- H interstitial near the amorphous SiO₂/amorphous InGaZnO₄ interface, amorphous InGaZnO₄ layer, 6.0 Å away from interface 2, bonded to 1 oxygen when the charge is +1, and to 1 indium and 1 zinc when it is -1: HSE06 (remark: one site in one model; shallow levels aren't counted) lowest-formation-energy charge state across the whole amorphous InGaZnO₄ band gap 1 e
- Hf replacing Ga near the interface of an amorphous Al₂O₃ layer on amorphous InGaZnO₄, d_int = 3.8 Å (in a-InGaZnO₄, from interface #1): HISS (remark: one site in one model; shallow levels aren't counted; includes a wider rearrangement of the stack) lowest-formation-energy charge state across the whole amorphous InGaZnO₄ band gap 1 e